Simulation summary

Hf₀.₅Zr₀.₅O₂:Sn (Pca2₁, Sn on 6.25% of cation sites) (clamped to the polar phase's (001) plane at 0% biaxial strain, in its own lowest orientation, one quasi-random Hf15Zr15Sn2O64 cell) was studied in r²SCAN+rVV10, where its effective coordination number of Sn equals 6.5, its average bond length of Sn equals 2.114 Å, its effective coordination number of Hf equals 6.8, its average bond length of Hf equals 2.132 Å, its effective coordination number of Zr equals 6.8 and its average bond length of Zr equals 2.145 Å.